Computed values

polar orthorhombic hafnium(IV) oxide in #29, substitutional aluminum on the hafnium site neighboring substitutional fluorine on the oxygen site, charge -1, spin 1/2, on the O site with 3 Hf at a mean 2.10 Å, about C1 symmetry, nucleus: Hf with 6 O at 2.05 to 2.38 Å and 1 F at 2.47 Å, with the most spin | HSE06 (remark: this charge is never the stable one; the electron may be partly the host's own) | net unpaired spin inside the atomic Voronoi polyhedron: 0.269 electrons | s-projected spin magnetization within the atom's PAW sphere: 0.002 electrons | atomic p spin population ρp (PAW sphere): 0.003 electrons | d contribution to the site's PAW-sphere spin magnetisation: 0.228 electrons
4H-carborundum, substitutional molybdenum on the silicon site, 4H polytype, charge +1, spin 1/2, on the quasi-cubic site of Si, about Cs symmetry, nucleus: C with 3 Si at 1.89 to 1.91 Å and 1 Mo at 2.01 Å, 2.01 Å from the atom with the most spin | r2SCAN on HSE06 geometries | net unpaired spin inside the atomic Voronoi polyhedron: 0.019 electrons